Calculated properties

When the ligand transfer F* + HI → I* + HF, which hands I to a top In atom (originally bonded to 6 F) on (01-12) facet of InF3 (surface area of 1.17 nm² per cell) is calculated with r2SCAN+rVV10 (remark: not checked against measurements), the lowest bound-state energy found, referenced to the separated reactants is -1.79 eV and the ΔE_rxn from the most strongly bound state found to the separated products is 1.20 eV.
We ran PBEsol on rescaled r2SCAN geometries on one additional O atom incorporated in an amorphous Ti38B25N37 matrix (single-cell value, strongest binding site, Ti neighbor distances 1.93/2.04/2.08 Å, w/o ZPE) (remark: not checked against measurements; a most stable site has a host atom moved to another place, and a lower one may have been missed; a learned potential made the glass) and found that its solution energy E_sol at the lowest-energy site (per atom, referenced to triplet O2 gas) is -4.79 eV.
We ran HSE06-D3(BJ)//r2SCAN+rVV10 with a ωB97M-V cluster correction on the etch step (*O)SiF3 + HF(g) + NH3(g) → *OH + NH3(g) + SiF4(g) (HF breaking the last Si-O back bond, with NH3 as the proton's relay; once the site has reacted with 2 HF) on hydroxylated α-quartz SiO2(10-10) with 7.6 vicinal silanols nm⁻² (simulation cell of 1.31 nm²) (remark: r2SCAN+rVV10 missed its lab check on barriers; a better way to the gas may need less; a higher saddle may lie on the way; a proton is already shared or passed in the adsorbed state) and found that its effective barrier (largest energy rise from an earlier to a later state along the pathway, including desorption) is 1.57 eV.
When the etch step (*Si)Si(OH)3 + HF(g) → *SiH + SiF(OH)3(g) (HF breaking the last Si-Si back bond; once the site has reacted with 2 H2O) on (110)-oriented silicon in which every top surface atom carries one H atom (simulation cell of 1.25 nm²) is calculated with r2SCAN+rVV10 (remark: may include the relief of strain in an etched pit), the d(Si–H) of the new bond in the product is 1.49 Å.
We ran transition-state theory on r2SCAN+rVV10 on the reaction Si-O + H2 → Si-H + H-O of one molecule with one Si-O bond in Al2SiO5 in non-crystalline form (local environment of one typical 1.64 Å bond: 4 O around the attacked Si, 1 Si and 2 Al around the leaving O, whose remaining bonds make 128° and 132° with that bond) (remark: not checked against measurements; a learned potential made the glass; other bonds change too; no tunnelling or back reaction) and found that its log10 prefactor (s⁻¹, incl. ZPE term, 25 °C) is 11.8, its log10 prefactor (s⁻¹, incl. ZPE term, 400 °C) is 11.9 and its log10 prefactor (s⁻¹, incl. ZPE term, 900 °C) is 11.8.
When the etch step *SnBr + HBr(g) → *SnBr-Br + H (on 1 O) (HBr splitting its H-Br bond; once the site has reacted with 1 HBr) on clean rutile SnO2(110) surface (simulation cell of 1.29 nm²) is calculated with r2SCAN+rVV10 (remark: not checked against measurements; sensitive to the slab's thickness), the adsorption energy E_ads before reaction (negative = exothermic) is -0.43 eV.
When Na substituting for Sc in C-type scandium oxide (on the 8a site with 6 O neighbours at a mean 2.12 Å, with the pure elements as reservoirs) is calculated with rev-vdW-DF2 with HSE06 band edges (remark: not checked against measurements), the defect formation enthalpy with the Fermi energy at midgap is 5.64 eV and the preferred defect charge q with the electron chemical potential at mid-gap is -2 e.
We ran r2SCAN+rVV10 on Nb_3 cluster on the clean InP(110) surface (most stable isomer identified, with any surface reaction) (remark: this method missed its lab check; may include a change of the surface itself; an atom lies within the surface; it reacts with the surface, and a lower structure may well be missing) and found that its binding energy per atom relative to isolated adatoms (positive = bound) is 0.40 eV.
We ran binary-encounter-Bethe (BEB) theory on G0W0 levels//ωB97X-D3(BJ) on gaseous W(CO)2(PH3) (name: dicarbonyl(phosphine)tungsten) (remark: not checked against measurements) and found that its maximum total electron ionization cross section σ_max is 19.6 Å² and its electron energy at which the ionization cross section peaks is 68 eV.
When wurtzite Zn0.67Mg0.33O with 8.33% of the anions replaced by S (0 GPa, Zn32Mg16O44S4 quasirandom supercell, single configuration) is calculated with LDA (remark: not checked against measurements), the kt2 (electromechanical coupling) is 10.9 %.
We ran PBEsol on HSE06 geometries on a hydrogen–carbon defect pair (H_i–C_Si) in 3C-carborundum (3C polytype, charge 0, spin 1/2, about C3v symmetry, nucleus: H with 1 C at 1.09 Å, part of the defect, 1.65 Å from the atom with the most spin) and found that its ¹H Fermi contact coupling is -6.92 MHz, its electron–nuclear dipolar coupling A_dip of ¹H (A∥ = A_iso + 2A_dip) is 11.0 MHz and its net spin within the atom's Voronoi cell is 0.027 electrons.
We ran r²SCAN on Nb at an Ti site in a-Ti35Al15N50 (mean across local environments, one per site) (remark: not checked against measurements; a learned potential made the glass) and found that its substitution energy relative to bulk Nb and bulk Ti is 1.29 eV.
When wurtzite-structure ZnO with 8.33% of its cation sites occupied by Ca ((0001) film, ε_xx = ε_yy = 0%, single SQS cell (Zn44Ca4O48), lowest unconstrained switching pathway found, 48 f.u. switched) is calculated with HSE06 on r2SCAN+rVV10 geometries, the computed VBM–CBM gap (at the transition state) is 2.80 eV.
We ran RPBE on 5-atom Ni cluster on the Ir(111) surface (most stable configuration found, no reaction with the surface) (remark: the same calculation in r2SCAN+rVV10 missed its lab check) and found that its binding energy per atom relative to isolated adatoms (positive = bound) is 0.27 eV, its detachment energy of one atom to an isolated adatom is 0.59 eV, its excess energy per atom relative to the bulk metal is 0.35 eV, its E_b = (E_slab + n E_atom − E_cluster/slab)/n is 3.78 eV and its energy to split into supported clusters of 3 and 2 atoms is 0.67 eV.
When the gas-phase reaction Pt(CH3)2(cod) + BCl3 → Pt(CH3)Cl(cod) + BCl2CH3 (cod: 1,5-cyclooctadiene) is calculated with PBE0-D3(BJ)//ωB97X-D3(BJ) (remark: not checked against measurements), the enthalpy change of the reaction at 298 K is -63.3 kJ mol⁻¹.
We ran harmonic transition-state theory on rev-vdW-DF2 on the reaction Hf(cyclo[C(CH2)CHCHCHCH])(CH3O)(MeCp)(CH3)* → Hf(CH3O)(MeCp)(CH3)* + cyclo[C(CH2)CHCHCHCH]* on Si-terminated HfSi(210) (axes b < c < a) (remark: this method missed its lab check on barriers) and found that its 300 °C reverse rate constant per site at unit coverages, log10(k/s⁻¹) is -0.2.